{"formula": "CsCl-type rubidium chloride (110)", "case": "11.0 Å film", "xc": "PBE+D3(BJ)", "theoretical Eg [eV]": 4.31, "lab value": "bulk RbCl (NaCl type, Fm-3m): band gap 8.2 eV"}
{"formula": "GST-124 (GeSb2Te4)", "sg": "R3m", "case": "two-dimensional structure, 1 layer", "xc": "PBE", "theoretical Eg [eV]": 0.36}
{"formula": "Bi3SbSeTe5", "sg": "Cm", "xc": "LAK", "theoretical Eg [eV]": 0.30}
{"formula": "In2GaScAl2N6", "sg": "Cm", "xc": "HSE06", "theoretical Eg [eV]": 2.79}